Simulation summary

| compound | space group | method | hole effective mass m_h* harmonically averaged over directions [m_0] |
|---|---|---|---|
| HgBe2S3 | P63mc | DFT (LDA) | 0.517 |